DFT-r2SCAN gives an In atom (bonded to 6 O at 2.08 to 2.55 Å) in amorphous InGaZnO4 of low density (5.53 g/cm³) (defect-free, quenched sample 1) (remark: such values missed their lab check, which had only other elements; a learned potential made the glass) a ¹¹⁵In NQCC (C_Q) of -222 MHz and a quadrupolar asymmetry parameter η<sub>Q</sub> of 0.88.